Calculated properties

SG4 run on SnZn2SeS3 (No. 8) finished: mean atomic volume = 23 A^3/atom